First-principles data

| compound | system | theory | remark | core-level Hf 4f7/2 binding-energy shift (relative to the substrate's own line) [eV] |
|---|---|---|---|---|
| clean m-HfO$_{2}$($\bar{1}$11) | surface Hf atom (bonded to 6 O, and to O of the adsorbate; 1.3 Å below the adsorbate-free surface's top heavy atom; one of 2 alike) beside intact adsorbed hexafluoroacetylacetone (enol), at a coverage of 0.76/nm² | PBEsol ΔSCF on r2SCAN+rVV10 geometries | its lab check passed, but had no case like this; at best metastable, as a reacted form is lower; less sure for a transition metal in a compound | -0.07 |